We ran TPSS on a zinc substitutional on aluminum (ZnAl) in cubic aluminium nitride (Fm-3m) (1/16 substitution) (remark: doubtful: it includes the strain energy of another functional's geometry) and found that its ΔE_sub is 4.6 eV.
We ran AK13 on an antimony substitutional on sulfur (SbS) in rhombohedral ordered Mg0.5Hg0.5S (R-3m) (1/14 substitution) and found that its computed gap between the highest occupied and lowest unoccupied levels is 0.000 eV.
When a (110) slab of monoclinic Sc3Te2Se2 (C2/m) (3.7-Å-thick slab) is calculated with GGA-PBEsol, the specific surface energy is 0.7 J/m^2.
When a (11-20) slab of trigonal HfNi2As2 (hafnium nickel arsenide) (P-3m1) (3.9-Å-thick slab) is calculated with GGA-PBEsol, the work function Φ is 4.6 eV.
When orthorhombic RuSb (ruthenium antimonide) (Pnma) is calculated with PBEsol+DMFT, the largest persistent d-electron local moment in the paramagnet is 0.136 μ_B, the highest instantaneous on-site magnetic moment of the d electrons is 1.424 μ_B and the m*/m_band is 1.186.
We ran r2SCAN meta-GGA on LaPdIn (P-62m) and found that its atomic volume is 24 Å³ per atom.
We ran optB86b-vdW on a gold substitutional on mercury (AuHg) (site 3 of 5) in triclinic CdHg5Te6 (cadmium mercury telluride) (P1) (1/10 substitution) and found that its computed gap between the highest occupied and lowest unoccupied levels is 0.000 eV.
We ran GGA-PBEsol on a manganese substitutional on tungsten (Mn_{W}) in cubic V6WGe (vanadium tungsten germanide) (Pm-3) (1/4 substitution) and found that its ΔE_sub is -0.6 eV.
We ran GGA-PBEsol on a (311) slab of cubic Cr-Rh compound CrRh3 (Pm-3m) (6.8-Å-thick slab) and found that its work function Φ is 4.6 eV.
When a neutral magnesium vacancy defect (VMg) (site 1 of 3) in tetragonal Mg-Ti-Rh compound Mg3TiRh4 (P4/mmm) (32-atom simulation cell, with respect to the elemental phases) is calculated with PET-MAD-S 1.6 (machine-learned potential), the E_form is 3.3 eV.
We ran HSE06 hybrid DFT on a gallium substitutional on aluminum (GaAl) in tetragonal MnAlSi (manganese aluminum silicide) (P4/nmm) (1/8 substitution) and found that its electronic DOS in a window of about ±0.4 eV centered on the Fermi energy is 0.300 states/eV per atom, its spin polarization around the Fermi energy is -33.65 %, its net spin magnetization integrated over the cell is 26.53 μ_B and its maximum atom-resolved spin moment is 3.614 μ_B.
We ran GGA-PBEsol on a (001) slab of monoclinic barium tungsten oxide (P21/m) (14.6-Å-thick slab) and found that its EA is 4.0 eV.
When an atomically thin sheet of monoclinic MnGeS4 (C2/m) (layer count 1) is calculated with rVV10, the formation energy per atom is -0.4 eV per atom.
We ran GGA-PBEsol on a (101) slab of tetragonal Nb-Mo-Ga compound Nb2MoGa2 (P4/mbm) (7.8-Å-thick slab) and found that its electronic DOS in a window of about ±0.2 eV centered on the Fermi energy is 0.600 states/eV per atom.
We ran HSE06 hybrid DFT on Cl substituting for Te (12-fold site) in Pd20Te7 (R-3) (1 in 14) and found that its ΔE_sub is 2.1 eV.
We ran r2SCAN meta-GGA on monoclinic ordered Co3Al2.5Ga1.5 (Pm) and found that its density ρ is 6.536 g/cm^3, its ⟨d_NN⟩ is 2.404 Å, its cell length a is 6.807 Å, its unit-cell edge length b is 3.997 Å, its lattice parameter c is 6.926 Å and its cell angle beta (conventional cell) is 109.9 °.
We ran r²SCAN+SOC on a gold substitutional on niobium (AuNb) in niobium gallium carbide MAX phase (P63/mmc) (1/16 substitution) and found that its ΔE_sub is 3.3 eV.
When orthorhombic Y-Pd-Zn-Cd compound Y3Pd3ZnCd2 (Amm2) is calculated with GGA-PBEsol, the electronic DOS in a window of about ±0.4 eV centered on the Fermi energy is 0.663 states/eV per atom and the energy relative to the composition-weighted average of YPdZn and YPdCd in their P-62m forms is -1.932 meV atom⁻¹.
We ran HISS on Ga substituting for Ge in YTaGe (P4/nmm) (1 in 8) and found that its electronic DOS in a window of about ±0.4 eV centered on the Fermi energy is 0.572 states/eV per atom.
When a (010) slab of monoclinic Cd3O2S (Cc) (5.7-Å-thick slab) is calculated with MACE-MPA-0+D3(BJ) (machine-learned potential), the specific surface energy is 0.7 J/m^2.
We ran rVV10 on an atomically thin sheet of monoclinic NiS6F2 (C2/m) (layer count 1) (remark: not the ground state) and found that its ⟨d_NN⟩ is 2.136 Å, its distance between the outermost atomic planes is 3.488 Å, its cell length a is 3.559 Å and its unit-cell edge length b is 7.915 Å.
We ran r2SCAN meta-GGA on Nb8RuAl3C4 (Imm2) and found that its cell length a is 3.119 Å, its unit-cell edge length b is 27.60 Å and its lattice parameter c is 5.364 Å.
We ran HISS on a slab cut parallel to the (001) plane of CaSn2Te3 (calcium tin telluride) (roughly 13 Å in thickness, corresponding to a {110} face of the cubic parent) and found that its EA is 4.6 eV.
We ran r2SCAN meta-GGA on a (110) slab of tetragonal Ru-Co-Ni-Al compound Ru2CoNi2Al5 (P4/mmm) (8.3-Å-thick slab) and found that its ⟨d_NN⟩ is 2.462 Å, its extent of the slab's atomic coordinates along the surface normal is 6.385 Å and its minimum interatomic distance is 2.379 Å.
We ran HSE06 hybrid DFT on a (010) slab of orthorhombic cobalt arsenide sulfide (Pca21) (16.5-Å-thick slab) and found that its computed lowest direct bandgap is 1.169 eV.
When a palladium substitutional on platinum (PdPt) (next to 8 Pt and 4 Y) in tetragonal Y-Cr-Pt compound YCrPt6 (P4/mmm) (1/24 substitution) is calculated with PBEsol+DMFT, the largest persistent d-electron local moment in the paramagnet is 3.797 μ_B and the highest instantaneous on-site magnetic moment of the d electrons is 3.983 μ_B.
We ran DFT-LDA on an atomically thin sheet of monoclinic HfSSe (C2/m) (number of layers: 3) and found that its average electron effective mass is 0.35 mₑ.
We ran MACE-MPA-0 (machine-learned potential) on trigonal InAl3As2Sb2 (P3m1) and found that its atomic volume is 28 Å³ per atom.
When orthorhombic Hf2TiPt2NiAl3 (Amm2) is calculated with r2SCAN meta-GGA, the electronic DOS in a window of about ±0.4 eV centered on the Fermi energy is 0.401 states/eV per atom, the Hill shear modulus is 79.70 GPa, the VRH-averaged elastic modulus E is 206.4 GPa, the ν_VRH is 0.295, the isotropic aggregate V_P is 5.082 km s⁻¹ and the polycrystalline transverse sound velocity is 2.740 km s⁻¹.
We ran r²SCAN+D3(BJ) on monoclinic MoVSe4 (molybdenum vanadium selenide) (Pm) and found that its mean interlayer distance is 6.273 Å.
We ran EAM (force field) on a (110) slab of tetragonal Fe-Pt-Ni compound Fe3Pt2Ni (P4/mmm) (3.7-Å-thick slab) and found that its specific surface energy is 2.4 J/m^2.
We ran r2SCAN meta-GGA on tetragonal La3ScCo4Ge2Si2 (I4mm) and found that its electronic DOS in a window of about ±0.4 eV centered on the Fermi energy is 0.532 states/eV per atom, its Hill shear modulus is 37.75 GPa, its VRH-averaged elastic modulus E is 92.78 GPa, its ν_VRH is 0.229, its isotropic aggregate V_P is 4.107 km s⁻¹ and its polycrystalline transverse sound velocity is 2.435 km s⁻¹.